* RuScAs (#189): DFT-r2SCAN formation energy -1.06 eV/atom
* rhombohedral Sb2Se3 (#166): r2SCAN+rVV10 density ρ 5.87 g cm⁻³, cohesive energy E_c 3.01 eV/atom; vs experimental value: Sb2Se3 (Pnma): density = 5.81 g/cm³ (300 K), cohesive energy = 2.82 eV per atom (heats of formation)
* CrGeI4 (#10): r2SCAN+rVV10 (remark: the magnetic order is undecided) largest atomic magnetic moment 3.70 Bohr magnetons, spontaneous magnetization 0.00 T, energy gain of the FM state over the most stable alternative spin configuration -1 meV per magnetic atom
* GaZnNi3MnBaGeAs (#129): DFT-r2SCAN (remark: the magnetic order is undecided) net magnetization 0.50 μB per atom
* VMnO4 (#109): r2SCAN+U largest atomic magnetic moment 2.73 Bohr magnetons, spontaneous magnetization 0.81 T, energy gain of the FM state over the most stable alternative spin configuration 20.7 meV per magnetic atom
* GaCr2N MAX phase, double counting: fixed, bands: pbesol, kelvin: 600: PBEsol+DMFT at 600 K with a fixed double counting, paramagnetic DMFT gap in the paramagnetic phase 0.0 eV, DFT+DMFT mass enhancement factor 2.04, γ_DMFT per f.u. 22.4 mJ/(mol K²), largest screened local moment along one axis from paramagnetic DMFT 0.92 Bohr magnetons, largest DMFT instantaneous local moment m_inst along the spin quantisation axis 2.19 Bohr magnetons
* KSbF6 (#225): DFT-r2SCAN incompressibility 16 GPa
* Na2BaTc2O3(PO4)2 (R32): DFT-HSE06 theoretical band-gap energy 2.95 eV
* Ga3MnAs4 (#215): DFT-r2SCAN largest atomic magnetic moment 3.86 Bohr magnetons, spontaneous magnetization 0.25 T, magnitude of the spin polarisation of the Fermi-level density of states 100 %, energy gain of the FM state over the most stable alternative spin configuration 7 meV per magnetic atom
* Ta2MoFe6 (P-6m2): DFT-r2SCAN formation energy -0.02 eV/atom
* Ga2CrV4Ti (#160): DFT-r2SCAN formation energy -0.27 eV/atom
* MoCa2O4 (#61): r2SCAN+U formation energy -2.80 eV/atom
* Pt2CoFe (#123): r2SCAN with spin-orbit coupling, self-consistent magnetic anisotropy constant K (r²SCAN, self-consistent) 9.77 MJ/m³, magnetocrystalline anisotropy energy per magnetic site in r2SCAN with self-consistent spin-orbit coupling 1.664 meV
* CuAg2PO4 (#11): r2SCAN+rVV10 density ρ 6.20 g cm⁻³, formation energy with respect to competing phases 80 meV per atom, cohesive energy E_c 4.44 eV/atom
* Cu3YGe2 (#164): DFT-r2SCAN mean atomic volume 15.9 Å3/atom
* BaB3C2N (C2): DFT-r2SCAN density ρ 3.66 g cm⁻³, formation energy with respect to competing phases -1 meV per atom, cohesive energy E_c 6.45 eV/atom, density of states at the Fermi level 0.06 per eV per atom
* In4CaNa15O9F11 (#6): DFT-HSE06 theoretical electronic band gap E_g with SOC included 1.52 eV
* VSnMnO6 (#18): r2SCAN+U+rVV10 (remark: the magnetic order is undecided) largest atomic magnetic moment 3.91 Bohr magnetons, spontaneous magnetization 0.49 T, magnitude of the spin polarisation of the Fermi-level density of states 100 %, energy gain of the FM state over the most stable alternative spin configuration 0.0 meV per magnetic atom
* ZrSc4N2 (#166): DFT-r2SCAN (remark: the magnetic order is undecided) largest atomic magnetic moment 0.53 Bohr magnetons, spontaneous magnetization 0.14 T, magnitude of the spin polarisation of the Fermi-level density of states 8 %, energy gain of the FM state over the most stable alternative spin configuration 0.0 meV per magnetic atom
* MnCo2Ga4 (R-3m): DFT-r2SCAN shear modulus G 69 GPa, Young's modulus E 179 GPa
* NbCa3O6 (#4), start: HSE06: spin-polarised G0W0 from HSE06 (with r2SCAN+U's spin-orbit coupling added) CBM spin splitting (G0W0+SOC, HSE06 starting point) 3.42 eV, energy of the lowest unoccupied d state above the CBM (G0W0 on HSE06, with SOC) 3.39 eV
* Cu2PbO4 (#88): r2SCAN+U density ρ 8.67 g cm⁻³
* ZrCu2GeO6 (#13): DFT-r2SCAN mean atomic volume 10.9 Å3/atom
* Al3Ni2Cu6GeS12 (#82): DFT-r2SCAN mean atomic volume 18.1 Å3/atom
* GaZnGeN3 (#9): DFT-r2SCAN density ρ 6.07 g cm⁻³, cohesive energy E_c 4.19 eV/atom
* ZnTa2Zr (#216): DFT-r2SCAN net magnetization 0.00 μB per atom
* Hf2TeBr2 (#194): DFT-r2SCAN shear modulus G 16 GPa, Young's modulus E 40 GPa
* VCrCoCaSe6 (#8): DFT-r2SCAN (remark: the magnetic order is undecided) largest atomic magnetic moment 2.99 Bohr magnetons, spontaneous magnetization 0.24 T, magnitude of the spin polarisation of the Fermi-level density of states 81 %, energy gain of the FM state over the most stable alternative spin configuration 0.0 meV per magnetic atom
* K4Mg2OsNbO6F6 (I4/mmm): DFT-HSE06 theoretical band-gap energy 2.02 eV
* Ti6NiNa2N9 (#12), double counting: fixed, bands: r2scan, kelvin: 600: r2SCAN+DMFT at 600 K with a fixed double counting minimum of the magnetic-ion character at the VBM and at the CBM (DMFT, 0 if gapless or if the gap is set by a wide band) 0.00 %
* SnBiLaS5 (#55): r2SCAN+rVV10 theoretical minimum direct band gap 0.60 eV
* PtLiSb (#131): DFT-r2SCAN density ρ 9.13 g cm⁻³, cohesive energy E_c 3.98 eV/atom, density of states at the Fermi level 0.15 per eV per atom